{"formula": "KTmSnCl6", "sg": "P312, #149", "xc": "r2SCAN+rVV10", "effective mass of holes in the a–b plane [m_0]": 6.5, "hole effective mass along c [m_0]": 4.6}
{"formula": "ZnCl2", "sg": "P42/nmc", "xc": "r2SCAN+rVV10", "energy above hull (E_hull) [meV/atom]": 0.0, "E_coh [eV atom⁻¹]": 2.86, "ρ [g/cm^3]": 3.20, "measured": "density 3.09 g/cm³ (β, calculated from lattice parameters); ZnCl2 (phase not stated): cohesive energy 2.73 eV per atom (heats of formation)"}